Computed values

r2SCAN+D3(BJ)-ATM run on Cd3Ga2HfO8 (Cm), neutral O vacancy (site 4 of 8), 28-atom cell, from the pure elements finished: energy of formation = 2.59 eV
r2SCAN meta-GGA run on Ag4TeSe5 (I4/m) finished: average volume per atom = 21.9 Å³ per atom
HSE06 hybrid DFT run on OsSr2H6 (Fm-3m), Os_i×, 72-atom simulation cell, with respect to the elemental phases (remark: doubtful: it includes the strain energy of another functional's geometry) finished: energy of formation = 4.31 eV
SevenNet-l3i5 (machine-learned potential) run on CdZnCu4O8 (F-43m) finished: formation energy per atom = -0.60 eV per atom
DFT (PBEsol) run on Ga2In2P3As (Pm), Ga_P× (site 3 of 6), 32-atom host supercell (remark: doubtful) finished: net magnetic moment of the simulation cell (spin only) = 0.099 Bohr magnetons
mBEEF run on Ag2BaSiSTe3 (Cm), Ge_Si, 1 in every 4 substituted (remark: doubtful: it includes the strain energy of another functional's geometry) finished: ΔE_sub = 0.41 eV
DFT (PBEsol) run on famatinite Cu3SbS4 (I-42m), Bi substituting for Sb, 1 in 4 finished: ΔE_sub = 0.13 eV
AM05 run on ZnHg2MgSe4 (I-42m) finished: effective mass of electrons = 0.05 mₑ
BEEF-vdW run on Ti2RuPt5 (Pbam), neutral Ti-on-Ru antisite, 32-atom cell, from the pure elements (remark: doubtful: it includes the strain energy of another functional's geometry) finished: energy of formation = -0.52 eV
HSE06 hybrid DFT run on SrAu3Sn2 (P-1), neutral Sn vacancy (7-fold site), 24-atom cell, from the pure elements (remark: doubtful: it includes the strain energy of another functional's geometry) finished: energy of formation = 1.07 eV
DFT (PBEsol) run on TiN, Pd_Ti, x_Pd = 3.7% (remark: doubtful: the cells may differ in a second way, such as a distortion that only some of them made, so their differences needn't come from the stated change) finished: density of states N(E) averaged over approximately E_F ± 0.4 eV = 0.380 states/eV per atom
HSE06 hybrid DFT run on HgCd2Te3, (010) film, approximately 14 Å thick, {110} in cubic notation finished: calculated lowest direct bandgap = 1.599 eV
DFT (PBEsol) run on Au2CoLa5 (Pbam) finished: Debye characteristic temperature from elastic data = 136.1 K
DFT (PBEsol) run on α-Cu3V2O8 (P-1), P substituting for V, 1 in 4 finished: density of states N(E) averaged over approximately E_F ± 0.4 eV = 0.256 states/eV per atom, spin polarization near E_F = -22.43 %, net magnetic moment of the simulation cell (spin only) = 3.905 Bohr magnetons, maximum site-projected spin moment = 0.588 Bohr magnetons
r2SCAN meta-GGA run on W2TiVO8 (Imm2), neutral W vacancy (site 1 of 2), 36-atom cell finished: avg. 1NN radial relaxation around the defect (+ outward, − inward) = 0.148 Å, largest displacement magnitude among host-lattice atoms = 0.380 Å
SevenNet-0 (machine-learned potential) run on Co2NiTe4 (I4_1/amd), Ni_Co×, 28-atom simulation cell, with respect to the elemental phases finished: energy of formation = -0.17 eV
HSE06 hybrid DFT run on Pt2Pd4Mg2B (I4/mmm) (remark: doubtful: it includes the strain energy of another functional's geometry) finished: formation energy per atom = -0.79 eV per atom
HSE12 run on Hf3P (I-4) finished: density of states N(E) averaged over approximately E_F ± 0.4 eV = 0.369 states/eV per atom
r2SCAN+D3(BJ) run on SnInAu (F-43m), Hg_In, 1 in every 8 substituted finished: ΔE_sub = 0.36 eV
HISS run on Ta2CS2, neutral S vacancy in a sheet, 35-atom cell finished: density of states N(E) averaged over approximately E_F ± 0.4 eV = 0.192 states/eV per atom
EAM (force field) run on PdNi5Co6Fe4 (P1) finished: Debye characteristic temperature from elastic data = 369.6 K
DFT (PBEsol) run on PdIrNb2 (P4/mmm), (110)-oriented surface, 6.0-Å-thick slab finished: surface energy per unit area = 2.58 J/m²
PET-OMat-S (machine-learned potential) run on In5YLa4 (P4/mmm) finished: min. optical phonon freq. at Γ (imag. as negative) = 36.39 cm-1
HSE06 hybrid DFT run on TmSeO3Cl (Pnma), (010) surface, 6.9 Å film finished: ionisation energy = 8.19 eV
HSE06 hybrid DFT run on Al2AgCuS2Te2 (P1) finished: average nearest-neighbor distance around Ag (CN = 4) = 2.666 Å
DFT (PBEsol) run on PtIn2 (Fm-3m), Ru substituting for In, 1 in 16 (remark: doubtful) finished: ΔE_sub = 2.07 eV
r2SCAN+rVV10 run on VFr2OF5 (I4mm), (100)-oriented surface, 9.5-Å-thick slab (remark: doubtful: it includes the strain energy of another functional's geometry) finished: surface energy per unit area = 0.21 J/m²
DFT (PBEsol) run on Co9WTa2, (0001) film, roughly 12 Å in thickness, a {111} face of the cubic parent, outermost cobalt substituted with ruthenium (remark: doubtful: the average over energy may be far from the value at the Fermi level itself, and can even change the other way) finished: density of states N(E) averaged over approximately E_F ± 0.2 eV = 1.188 states/eV per atom
DFT (PBEsol) run on InSb (P4_2/mnm), (100)-oriented surface, 11.9-Å-thick slab finished: ionisation energy = 4.67 eV; vs measured: InSb (F-43m): ionisation energy 4.77 eV
HSE06 hybrid DFT run on Y2ZnAl (Fm-3m), Ag substituting for Zn, 1 in 8 finished: density of states N(E) averaged over approximately E_F ± 0.4 eV = 0.486 states/eV per atom
DFT (PBEsol) run on Cu2Pt2Y (I4/mmm) finished: bulk modulus = 145 GPa
DFT (PBEsol) run on HNiOCl (R3m) finished: average volume per atom = 12.6 Å³ per atom